r2SCAN+rVV10 gives HCOOH adsorbed on a free monolayer of WS2 (coverage 0.72 per nm², intact) a total Bader charge summed over the adsorbate atoms, net of nuclear charge of -0.02 e and a vacuum level shift ΔE_vac due to adsorption of -0.04 eV.
rev-vdW-DF2 predicts that Si3H8 adsorbed on the Si-terminated (10-12) face of NbSi2 after preadsorption of 3.9 N(CH3)2 species per nm² (1.53 nm² cell) (remark: an adsorbed state may be short-lived; it may split as it lands) has a q_Bader(ads) of 0.00 e, an adsorption-induced work function change of 0.09 eV and a maximum harmonic vibrational wavenumber of the adsorbate of 2162 cm^-1.
rev-vdW-DF2 predicts that Rh(CH2CHCH2)(CO)2* on Al/Rh-terminated RhAl(110) precovered with 4.0 Al(CH3)/nm² (1.01 nm² cell) (remark: an adsorbed state may be short-lived) has a q_Bader(ads) of -0.82 e, an adsorption-induced work function change of -0.22 eV and a maximum harmonic vibrational wavenumber of the adsorbate of 3143 cm^-1.
r2SCAN+rVV10 gives atomic N adsorbed on bare amorphous HfO2 (coverage 0.84 per nm²) (remark: one small patch, and a learned potential made the glass; a bond of the surface opens) a total Bader charge summed over the adsorbate atoms, net of nuclear charge of -0.58 e, a vacuum level shift ΔE_vac due to adsorption of -0.08 eV and an absolute value of the Hirshfeld magnetic moment on the adsorbate of 0.57 Bohr magnetons.
rev-vdW-DF2 gives Co(PF3)4 on Co/Si-terminated CoSi(100) with 5.1 preadsorbed P atoms/nm² (1.56 nm² cell) (remark: the surface itself rearranges) a q_Bader(ads) of -0.15 e, an adsorption-induced work function change of 0.11 eV and a maximum harmonic vibrational wavenumber of the adsorbate of 865 cm^-1.
rev-vdW-DF2 predicts that SiH3CH3 adsorbed on Si-terminated PtSi(011) (axes b < a < c) precovered with 3.8 CH3 per nm² (1.58 nm² cell) has a q_Bader(ads) of -0.02 e, an adsorption-induced work function change of 0.06 eV and a maximum harmonic vibrational wavenumber of the adsorbate of 3020 cm^-1.
rev-vdW-DF2 predicts that C2H2 adsorbed on Al/Co-terminated CoAl(110) precovered with 4.4 CO per nm² (0.91 nm² cell) has a q_Bader(ads) of -1.27 e, an adsorption-induced work function change of -0.34 eV and a maximum harmonic vibrational wavenumber of the adsorbate of 2993 cm^-1.
r2SCAN+rVV10 gives OH adsorbed on bare 4H-SiC(11-20) (coverage 0.93 per nm², intact) a total Bader charge summed over the adsorbate atoms, net of nuclear charge of -0.85 e, a vacuum level shift ΔE_vac due to adsorption of 0.05 eV and an absolute value of the Hirshfeld magnetic moment on the adsorbate of 0.00 Bohr magnetons.